Calculated properties

CuCl(110) slab, reaction CuH* → Cu vacancy + CuH(g) at a top Cu atom (originally bonded to 3 Cl), surface unit cell of 1.60 nm² by ωB97M-V//r2SCAN+rVV10 (remark: not checked against measurements; the whole slab distorted, so it may not be the real surface) → desorption energy of the etch product 3.33 eV
HCOOH* on CO-precovered Ru(10-15), 8.9 CO nm⁻², 1.35 nm² surface supercell by RPBE//rev-vdW-DF2 (remark: the same calculation in rev-vdW-DF2 missed its lab check on clean surfaces; the layer rearranges into a higher form than its reference, and a lower one may exist; an adsorbed state may be short-lived; the search may have missed a lower arrangement of the layer) → change in adsorption energy from the clean surface (positive if weaker) 0.90 eV
β-Si3N4(0001) (NH2: 6.0 nm⁻², NH: 6.0 nm⁻²), band of the N-H stretch of weakly hydrogen-bonded NH bonded to two Si (2 modes per cell) at the reacting site before the step Ru(chd)(CO)3 → Ru(chd)(CO)2* + CO (chd = 1,3-cyclohexadiene), 1.5 nm² supercell by rev-vdW-DF2 (remark: such values missed their lab check in r2SCAN+rVV10) → harmonic wavenumber (intensity-weighted mean) 3260 cm-1
Ge4 S3 Se1 (space group P-1), I dopant on a S site, alloy with ordered site occupancy, 2i crystallographic site with 3 adjacent germanium atoms, 2.43 Å away on average by DD-RSH-CAM (remark: a less sure level; may be too deep; this method missed its lab check) → transition level above valence band (+1/0) 1.34 eV, transition level below conduction band (+1/0) 0.23 eV
a-In-Ga-O (cation ratio In:Ga = 1:1), Ga atom (bonded to 4 O; to 5 O without the defect; 2.28 Å from the defect) at interstitial H (charge -1; as a hydroxyl; nearest metals Ga at 2.3 Å, Ga at 2.6 Å, In at 2.6 Å, Ga at 2.6 Å and In at 2.7 Å) by r2SCAN (remark: not checked against measurements; a learned potential made the glass; metals trap two of the electrons, and in HSE06 such forms are almost never as stable as charge +1; includes a lasting rearrangement of the glass; without the cell's charged background, about 0.2 eV higher per unit of positive charge; with the core hole its sign may differ) → initial-state Ga 1s binding-energy shift (relative to its element's mean in the defect-free film) 0.35 eV, initial-state Ga 1s binding-energy shift (relative to the same atom without the defect) 0.21 eV
TaN (space group P-62m), Al migration by the interstitial mechanism by PBEsol on r2SCAN geometries (remark: not checked against measurements; may not be converged with the cell's size; a lower path may be missing) → solution energy at the highest saddle (against bulk Al) 9.74 eV
wet-etch step in which aqueous OH⁻ breaks the Mo-O bond of the MoO3 cluster model MoO2(OH)-OMoO2OH, with 4 extra water molecules treated explicitly, 1 mol L⁻¹ etchant, via hydrolysis by r2SCAN-D4/SMD//B3LYP-D4 (remark: this method missed its lab check; the change with temperature is unreliable; the metal has fewer neighbors than in many solids, so may react far more easily than its film; the metal may hold too few waters; ωB97M-V's barriers on metals are below measured ones; forms with a further bridge, which can be much lower, were left out) → log10 of the Eyring rate per bond in s⁻¹ (80 °C, 1 mol/L of etchant) 5.7
α-cristobalite SiO2(101) with a single-silanol density of 4.9 nm⁻², reaction Mg-O-H* + TiCl4 → Mg-O-TiCl3* + HCl (next cycle's ligand exchange; following O-H* + MgCp2 → O-Mg(C5H5)* + CpH and then O-Mg(C5H5)* + H2O → O-Mg(OH)* + CpH; the grafted Mg is bonded to two O and one OH of the surface), 1.63 nm² surface cell by r2SCAN+rVV10 (remark: the reference surface relaxed to a lower form; the starting fragment isn't quite the equation's) → length of the new Ti-O bond in the product 1.68 Å
Co (space group P6_3/mmc), freestanding 1.19-nm-thick (0001)-oriented thin film, 6-atomic-layer slab, ordered O adsorption on the top side at 9.6 × 10¹⁴ atoms/cm², conduction along [11-20] at 300 K, site-projected within atomic spheres by PBEsol → share of the ballistic conductance (layer 6 from the top) 18.8 %
SiClCH3* → CH3* + SiCl* on the Si/Ti-terminated C54-TiSi2(131) surface, indexed with a < b < c by optB88-vdW//rev-vdW-DF2 (remark: the same calculation in rev-vdW-DF2 missed its lab check) → activation barrier from the adsorbed reactant 1.36 eV
In-Ga-Zn oxide (amorphous, 1:3:6 metal atomic ratio), Zn atom (bonded to 4 O at 1.92 to 2.00 Å) (the lower in coupling of 2 such), melt-quench model no. 6, without defects by LAK on r2SCAN geometries (remark: such values missed their lab check; a learned potential made the glass) → quadrupole coupling C_Q of ⁶⁷Zn -16.2 MHz
C2/m β-Ga2O3 with 1.67% Y substitution on the Ga sublattice (6.3×10²⁰ dopants/cm³), ordered neutral dopants, site CN = 6 (O neighbors), undoped-host lattice (r2SCAN), w/o SOC by TASK on r2SCAN geometries (remark: not checked against measurements) → band velocity relative to the undoped band's (corrected for the array's band folding, conduction band, at the level that one electron per dopant would reach) 1, spectral weight kept by the unfolded band (conduction band, at the level that one electron per dopant would reach) 97 %, share of the band on Y (conduction band, at the level that one electron per dopant would reach) 0.3 %, share of the band on the replaced atom before doping (conduction band, at the level that one electron per dopant would reach) 0.9 %
gaseous Zn(NHtBu), name: (tert-butylamido)zinc by binary-encounter-Bethe (BEB) theory on G0W0 levels//ωB97X-D3(BJ) (remark: not checked against measurements) → electron-impact ionization rate coefficient (Maxwellian electrons, kT = 2 eV) 7.6e-16 m³/s, electron-impact ionization rate coefficient (Maxwellian electrons, kT = 3 eV) 4.7e-15 m³/s, electron-impact ionization rate coefficient (Maxwellian electrons, kT = 5 eV) 2.6e-14 m³/s, electron-impact ionization rate coefficient (Maxwellian electrons, kT = 10 eV) 1.3e-13 m³/s
a Ge dangling bond (backed by three O) near the interface of GeO2 on Ge(001), 3.7 Å into the amorphous GeO2 from interface 2, total charge 0, reaction: Ge• + H2O → Ge-OH + H by LC-ωPBE + transition-state theory with a kT/h prefactor (remark: one path at one site in one model; the released atom ends up bonded, not free; the reactants have a lower arrangement; not checked against measurements) → log10 of the zero-point-corrected forward rate per second (at 125 °C) -6.1, log10 of the zero-point-corrected forward rate per second (at 400 °C) 1.9
shorted capacitor of wurtzite Al0.67Sc0.33N (0001) on Pt(111) and under Zr-ended ZrN(111), 8 cation planes thick, ordered alloy with zigzag chains of the rarer cation, fcc Pt and rock-salt ZrN strained to fit the film, abrupt single-domain model, polarized away from the top interface by PBEsol on r2SCAN+rVV10 geometries (remark: not checked against measurements) → out-of-plane electric field in the film (negative if it opposes the polarization) 6.5 MV/cm
AlCl2F(a) → AlClF(a) + Cl(a) on the Al-terminated (100) face of NiAl by harmonic transition-state theory on rev-vdW-DF2 (remark: this method missed its lab check on barriers) → log10 of the forward rate constant in s⁻¹ (200 °C) 10.5, log10 of the forward rate constant in s⁻¹ (300 °C) 11.0, log10 of the forward rate constant in s⁻¹ (400 °C) 11.3, log10 of the backward rate constant in s⁻¹ (300 °C, per site at unit coverages) 10.3, log10 of the reaction probability per collision from the gas (300 °C) 0.0
aqueous complexation reaction [Hf(C2H5NO2)(OH)2(H2O)3]2+ + C2H5NO2 = [Hf(C2H4NO2)(C2H5NO2)(OH)(H2O)3]2+ + H2O, ligand, in any protonation state: glycinate by PBE0-D3(BJ)/SMD//B3LYP-D4 with 12 explicit outer waters (remark: not checked against measurements, and ωB97M-V/SMD's mean absolute error on binding constants is 2.5 log units) → log10 of the equilibrium constant at 25 °C 0.5
the gas-phase protolysis Ta(CH3)3Cl2 + N2H4 → Ta(NH2NH)(CH3)3Cl + HCl by PW6B95-D3(BJ) on a saddle from the learned potential OrbMol-v2 (remark: not checked against measurements; DFT didn't confirm this saddle) → transition-state electronic energy relative to the separated reactants (singlet path, step 1 of 2) -10.0 kJ/mol
reaction H2* + Cl* -> HCl* + H* on aluminum/cobalt-terminated CoAl(110) precovered with 7.7 Cl/nm², 0.91 nm² surface supercell by RPBE//rev-vdW-DF2 (remark: not checked against measurements; it may split as it lands) → reaction energy (each species adsorbed separately) -0.01 eV
a-In-Ga-O (cation ratio In:Ga = 1:2), O atom (bonded to 2 In and 2 Ga; to 1 In and 2 Ga without the defect; 3.28 Å from the defect) at an O vacancy holding one H (charge -1; as H on metal; the missing O was bonded to 2 In and 1 Ga; nearest metals In at 1.9 Å, In at 1.9 Å, Ga at 1.9 Å, In at 3.3 Å and Ga at 3.5 Å) by r2SCAN (remark: not checked against measurements; a learned potential made the glass; metals trap two of the electrons, and in HSE06 such forms are almost never as stable as charge +1; without the cell's charged background, about 0.2 eV higher per unit of positive charge; with the core hole its sign may differ) → initial-state O 1s binding-energy shift (relative to its element's mean in the defect-free film) 0.33 eV, initial-state O 1s binding-energy shift (relative to the same atom without the defect) -0.11 eV
a-In-Zn-O (cation ratio In:Zn = 5:1), O atom (bonded to 3 In and 1 Zn; 3.28 Å from the defect) at interstitial H (charge +1; as a hydroxyl; nearest metals Zn at 2.3 Å, Zn at 2.3 Å, In at 2.5 Å, In at 2.6 Å and In at 2.7 Å) by r2SCAN (remark: such values missed their lab check; a learned potential made the glass) → quadrupole coupling C_Q of ¹⁷O -3.00 MHz, field-gradient asymmetry η 0.62
Hf1 O4 Zr1 (space group Pc), Sr-vacancy pair (Sr_Hf–V_O), polar orthorhombic phase, Hf and Zr in alternate (001) planes, charge +1, spin 1/2, on the O site with 2 Hf and 1 Zr at a mean 2.11 Å, about C1 symmetry, nucleus: O with 2 Zr at 2.07 to 2.09 Å, 1 O at 2.20 Å, 1 Sr at 2.65 Å and 1 Hf at 2.83 Å, with the most spin by DD-PBE0 on HSE06 geometries (remark: this charge is never the stable one) → isotropic ¹⁷O hyperfine coupling a -47.7 MHz, axial ¹⁷O hyperfine coupling b (A∥ = a + 2b) -75.9 MHz, quadrupole coupling eQVzz/h of ¹⁷O -8.14 MHz, net spin on the atom (in its Voronoi cell) 0.480 electrons
cubic Y2O3 (space group Ia-3), O-O pair (O_i–O_i), charge -1, spin 1/2, about C1 symmetry, nucleus: O with 1 O at 2.22 Å and 4 Y at 2.26 to 2.39 Å, part of the defect and with the most spin by DD-PBE0 on HSE06 geometries (remark: this charge is never the stable one) → isotropic ¹⁷O hyperfine coupling a -64.0 MHz, axial ¹⁷O hyperfine coupling b (A∥ = a + 2b) -90.8 MHz, quadrupole coupling eQVzz/h of ¹⁷O -11.0 MHz, net spin on the atom (in its Voronoi cell) 0.579 electrons
polar Pca2₁ HfO2 containing Nd on 6.25% of cation sites together with compensating O-site vacancies on 1.56% of O sites, one Hf30Nd2O63 quasi-random supercell as a single-domain (001) film, equibiaxial strain of 0%, Voigt axes set with 1 on the long axis and 3 on the polarization vector counted from the fluorite structure by PBEsol (remark: not checked against measurements) → elastic constant C44 85 GPa, elastic constant C55 79 GPa, elastic constant C66 115 GPa